Computed values

- chlorine-passivated Si(100)-2×1 surface with a single Cl on every dimer atom, Si atom (in F2Si; bonded to 2 F, and to Cl and Si of the surface) of reacted SiF2 (turned into ClF2Si (with Cl from the slab, on Si)), adsorbate coverage of 0.85 per nm²: r²SCAN+rVV10 (remark: other products may be lower) d(Si–F) 1.58 Å, Si–Cl bond length to the surface 2.02 Å, Si–Si_surf bond length 2.33 Å, vertical distance above the highest heavy atom of the adsorbate-free surface 0.1 Å